Fe3Co4, (001) film, about 10 Å thick ({100} on the underlying cubic axes), with Ni for the outermost Co / r²SCAN / calculated Eg 0.00 eV
Pt4AuCu(101) surface (P4/mmm, tetragonal), 10.7 Å thick film / HSE / E_vac − EF 5.18 eV
BeAg2GeS4 (I-4) / PET-OMat-S (machine-learned potential) / elastic constant C44 26.86 GPa / νH 0.338
orthorhombic germanium(II) selenide, O dopant on a Se site (O(Se)), 1/16 substitution / LAK (remark: doubtful: it includes the strain energy of another functional's geometry) / ΔE_sub -1.52 eV
ZrTi2GeO8 (Cmm2), (010) surface, 9.9 Å film / BEEF-vdW / IP 7.33 eV
Hf2PtAu (P21/m), (100) surface, 10.2 Å film / PET-OMAD-S (machine-learned potential) / surface energy 1.67 J m⁻²
Ba2Cu2S3O (Fmmm, orthorhombic) / SevenNet-0 (machine-learned potential) / θD from the mean sound velocity 259.2 K
ZrTi2WC4 (C2/m, monoclinic) / r²SCAN / compression modulus 280 GPa